Calculated properties

| formula | symmetry | system | functional | remark | result | experiment |
|---|---|---|---|---|---|---|
| sulvanite Cu3NbTe4 | P-43m | - | HSE06 hybrid DFT | - | calculated band gap Eg 1.54 eV | - |
| Ba2HfTiO6 | Fm-3m | - | HSE06 hybrid DFT | - | calculated min. direct gap 3.99 eV | - |
| Mo3N2S6 | Amm2 | - | r²SCAN+D4 | - | crystal density 3.36 g/cm³; energy above the convex hull of competing phases 35 meV/atom | - |
| Si: the Si(001) surface with 2 Br and 1 H added, and 2 Si removed, structure 24d6bf | - | - | Our DFT code (PBEsol) | - | E − E_initial 0.04 eV | - |
| YPt2Pb | P63/mmc | - | r2SCAN meta-GGA | - | ΔHf -0.86 eV/atom | - |
| Bi2MgTiO6 | R3 | - | r2SCAN meta-GGA | - | elastic shear modulus 44 GPa; Young's modulus E 115 GPa | - |
| 4H-SiC crystal grown in hydrogen (10^−1 bar, 2200 °C, anion share 1) with Al incorporated at 10^20.4 cm⁻³ and then heat-treated at 1200 °C | - | - | VASP (PBEsol with hybrid band edges) | hydrogen from H2 or its compound with the anion, whichever gives it the lower chemical potential; in holes, at the solubility limit | log10 of the doping limit per cubic centimeter 18.02 | - |
| (CH3)3Si–N(CC(F)(F)F)CC(F)(F)F at T = 100 °C | - | - | Our DFT code (PBE-D3) | - | transition-state energy on oxide 0.75 eV; ΔE_rxn on oxide -0.67 eV; log₁₀ of the selectivity S for oxide 4.05 | - |
| TlPO4 | Pnma | - | r2SCAN meta-GGA | - | ΔHf -1.76 eV/atom | - |
| YNb9 | P4/nmm | - | GGA-PBE | - | magnetic moment per atom 0.00 μ_B/atom | - |
| Hg2(SO3)(SO4) | Pm | - | r2SCAN meta-GGA | - | mean atomic volume 13.7 Å3/atom | - |
| LiAsF6 | P4_2/m | - | r²SCAN+rVV10 | - | crystal density 3.36 g/cm³; energy above the convex hull of competing phases 38 meV/atom; cohesion energy 3.84 eV/atom | - |
| InOCl | Pmmn | - | r²SCAN+rVV10 | - | crystal density 4.75 g/cm³; energy above the convex hull of competing phases -5 meV/atom; cohesion energy 3.98 eV/atom | density = 4.64 g/cm³ |
| WSe2 (dopant: As, doping density: 10^17.5/cm³, growth: 1025 °C at anion share 0.5) | - | - | VASP (PBEsol) | an upper limit | common logarithm of the compensating charge per cubic centimetre 12 | - |
| rock-salt ThC | Fm-3m | - | GGA-PBE | - | ΔHf -0.28 eV/atom | formation enthalpy = -29.6 kcal/mol (298.15 K, combustion calorimetry) |
| AgCuI2 | P4/nmm | - | HSE06 hybrid DFT | - | calculated band gap Eg 2.32 eV | - |
| NaBiMoO6 | R3 | - | r²SCAN+U | - | calculated min. direct gap 1.56 eV | - |
| Al4SiO4 | Cmc2_1 | - | r2SCAN meta-GGA | - | mean atomic volume 15.5 Å3/atom | - |
| RbPt2(111) | Fd-3m | same facet, different termination | GGA-PBE | - | surface formation energy 0.54 J/m² | - |
| ThCu2AsN | Cmcm | - | r2SCAN meta-GGA | - | mean atomic volume 15.1 Å3/atom | - |
| ZnTe, doped with 10^19.3 cm⁻³ P, grown at 1000 °C with anion share 0.3 | - | - | Our DFT code (r²SCAN) | - | log₁₀ of the free-hole density nh in cm⁻³ 19.30; supersaturation Δμ -0.583 eV | - |
| rock salt SrTe | Fm-3m | - | r²SCAN+rVV10 | - | magnetic moment per atom 0.00 μ_B/atom | - |
| LaMgAlS4 | Ama2 | - | r2SCAN meta-GGA | - | crystal density 3.30 g/cm³; energy above the convex hull of competing phases 20 meV/atom; cohesion energy 4.85 eV/atom | - |
| WS2: monolayer WS2 with 3 S removed, structure 6efcfe | - | - | Our DFT code (PBEsol) | - | E − E_initial -0.12 eV | - |
| Sr3Pd2As2 | C2/m | - | r2SCAN meta-GGA | - | calculated band gap Eg 0.00 eV | - |
| PuNiSi3 | I4mm | - | GGA-PBEsol | - | Hubbard-I promotion energy of an f electron into empty conduction states 1.8 eV | - |
| Ba2Ge(001) | Pnma | - | r²SCAN+rVV10 | - | surface formation energy 0.55 J/m² | - |
| Ba2GaSbO6 | Fm-3m | - | HSE06 hybrid DFT | - | calculated min. direct gap 2.26 eV | - |
| YScNi | P-62m | - | BEEF-vdW | - | calculated band gap Eg 0.00 eV | - |
| SmCdSn | Pnma | - | GGA-PBEsol | - | mean atomic volume 25.0 Å3/atom | - |
| threefold-coordinated N in 6 nm HfO2 on 1.5 nm SiO2 | - | - | VASP (HSE06 single points, Freysoldt) | - | Eb 0.000 eV; log₁₀ of the threshold voltage shift ΔVth in mV 0.655; log₁₀ of the leakage current density through the gate stack in A/cm² -6.73; log₁₀ of the random telegraph noise (RTN) in µV 2.59 | - |
| InSb at −1% strain | - | - | VASP (mBJ) | - | radiative coefficient B 0.218 10⁻¹⁰ cm³/s; log₁₀ C_eeh (direct) -25.55 cm⁶/s; lowest indirect valley (X or L) energy above the direct valley 0.627 eV | - |